Simulation summary

Task: estimate the PBEsol on r²SCAN+rVV10 geometries result for an unsupported (001) nanosheet comprising 3 cationic layers of t-ZrO$_2$ (P42/nmc) (indices based on a 3.6 × 3.6 × 5.2 Å unit cell, bare surfaces) (remark: not checked against measurements).
Answer: surface formation energy (mean of both faces) 1.31 J/m², total energy relative to the bulk m-phase (P21/c) 783.0 meV per cation, ΔE$_{bulk}$ of the parent phase relative to the m-phase (P21/c) 78.7 meV per cation and magnitude of the vacuum potential step across the slab 0.01 eV

Q: What does one-shot HSE06 on r²SCAN+rVV10 orbitals and geometries give for a freestanding Hf$_{0.5}$Zr$_{0.5}$O$_2$ membrane with (010) faces and 8 cation layers, derived from the centrosymmetric Pbcn polymorph (indexed with a = 4.9 Å, b = 5.7 Å, c = 5.2 Å, alternating Hf/Zr layers, no adsorbates) (remark: not checked against measurements)?
A: The surface formation energy (mean of both faces) is 1.33 J/m², the total energy relative to the bulk m-phase (P21/c) is 349.1 meV per cation and the ΔE$_{bulk}$ of the parent phase relative to the m-phase (P21/c) is 82.2 meV per cation.

Q: What does HSE06 on r²SCAN+rVV10 geometries give for a free-standing (100)-oriented film of polar orthorhombic HfO$_2$ (Pmn21, 7 cation layers thick) (indices based on a 3.4 × 5.1 × 3.8 Å unit cell, bare surfaces) (remark: not checked against measurements; it may have no barrier to the lower form; only metastable)?
A: The surface formation energy (mean of both faces) is 1.84 J/m², the total energy relative to the bulk m-phase (P21/c) is 773.4 meV per cation and the magnitude of the vacuum potential step across the slab is 0.00 eV.

Q: What does HSE06 on r²SCAN+rVV10 geometries give for a substrate-free TiO$_2$ film (tetragonal rutile, P42/mnm) with (110) orientation and 3 layers of cations (clean surface) (remark: not checked against measurements)?
A: The surface formation energy (mean of both faces) is 0.84 J/m² and the magnitude of the vacuum potential step across the slab is 0.00 eV.